Compound  Space group  System  Method  Remark  Magnetization M [μ_B/atom]
Mn2VS4  C2/m  (001) surface, 10.4 Å film  PBEsol  -  0.78
Eu2CN2Cl2  C2/m, No. 12  (100) face, 4.7 Å film  HSE06  -  2.00
L12 Ni3Fe  Pm-3m  (311) surface, 6.3 Å film  r2SCAN  -  1.34
LiFeSn2O6  C2/c  (001) surface, 11.0 Å film  PBEsol  not the ground state  0.50
Pt3Ni  Pmmm  (110) surface, 6.6 Å film  HSE06  -  0.69
NiF3  R-3  (11-20) surface, 7.2 Å film  HISS  -  0.25
TmCrO4  I41/amd  -  r2SCAN  -  0.48
MoRu4Co  P-6m2, No. 187  (11-20) face, 6.7 Å film  r2SCAN+rVV10  -  0.61
CoNi2  P-3m1, No. 164  (0001) face, 6.0 Å film  WC  -  1.06
Ti2Pd2Sn  R-3m  (0001) surface, 14.2 Å film  HSE06  -  0.27
TaFe2Pt  I-4m2, No. 119  (100) face, 7.4 Å film  r2SCAN  -  1.16
Fe5Co4Ge  C2/m  -  PBEsol  -  1.88
SnNi2S3  P-3m1, No. 164  -  LDA  doubtful  0.00
FeNb2S6  C2/m, No. 12  -  PBEsol  -  0.24
PbRuTeO6  P312, No. 149  (11-20) face, 10.5 Å film  r2SCAN  -  0.12
DyCd2  P6/mmm, No. 191  -  LDA  -  1.57
LiUN2  I41/amd  -  PBEsol+SOC  doubtful  0.15
NpTe  Fm-3m  (110) surface, 4.3 Å film  r2SCAN  -  2.50
La2RuAlO6  R-3, No. 148  (11-20) face, 11.1 Å film  r2SCAN  -  0.10
WCo  R-3m  (11-20) surface, 6.7 Å film  HSE06  -  0.87
Fe3Pt2Pd  P4/mmm, No. 123  (110) face, 7.6 Å film  PBEsol  -  1.68
GdFe2B2  I4/mmm  (100) surface, 3.6 Å film  PBEsol  -  2.13
MnCoGa  I4mm, No. 107  (110) face, 8.3 Å film  HSEsol  doubtful: the run may have ended in a false, metastable or unconverged electronic or spin state  1.67
Rh4Co  I4/m, No. 87  (110) face, 4.2 Å film  vdW-DF-C09  -  0.86
CoNi3Cu2  Pmn2_1, No. 31  -  HSE06  -  0.72
L12 CrNi3  Pm-3m, No. 221  -  PBEsol  -  0.54
Mn2FeAs  F-43m  -  PBEsol+SOC  -  0.75
Ta2NbAsP2  -  slab model of the (010) surface, about 15 Å thick ({10-10} on the underlying hexagonal axes), with V for the outermost Ta  r2SCAN  -  0.24
CeTeCl  -  slab model of the (001) surface, about 8 Å thick, with S for the outermost Te  HSE06  -  0.33
LiTiTe2  P-3m1, No. 164  (10-10) face, 10.1 Å film  PBEsol  -  0.12
Fe5CoNi4  -  (110) film, about 8 Å thick ({310} on the underlying tetragonal axes)  r2SCAN  -  1.98
Co8Al  I4/mmm, No. 139  (110) face, 10.5 Å film  r2SCAN  -  1.56